DFT results

Calculations on Mn2Sc2Se5 (space group P-1) with r2SCAN+rVV10 yield a V/N of 22.1 Å³/atom.
Calculations on ScIrS3 (space group C2/m) with r2SCAN+rVV10 yield a V/N of 18.8 Å³/atom.
Calculations on tetragonal Mn13O24P2 (space group I4_122) with r2SCAN+U yield a V/N of 10.7 Å³/atom.
Calculations on orthorhombic Zn2HgO3 (space group Cmc2_1) with r2SCAN+rVV10 yield a V/N of 13.3 Å³/atom.
With r²SCAN, we obtain for tetragonal Fe4ThNaSi4 (space group P4/mmm) a V/N of 16.0 Å³/atom.
With r²SCAN, we obtain for rhombohedral AlPtCo6 (space group R-3m) a V/N of 12.1 Å³/atom.
With r2SCAN+U, we obtain for trigonal V4HfO6 (space group P-31m) a V/N of 10.8 Å³/atom.
Calculations on orthorhombic ZnSr4O5 (space group Pmn2_1) with r²SCAN yield a V/N of 16.1 Å³/atom.
Calculations on orthorhombic WCu2O6 (space group Pbcn) with r²SCAN yield a V/N of 10.1 Å³/atom.
With r2SCAN+rVV10, we obtain for cubic thallium bismuth selenide (space group Fd-3m) a V/N of 29.2 Å³/atom.
Calculations on cubic Al2Au2Zr (space group F-43m) (no spin) with r²SCAN yield a V/N of 17.5 Å³/atom.
Calculations on monoclinic CoFeGe2 (space group P2_1) with r²SCAN yield a V/N of 12.5 Å³/atom.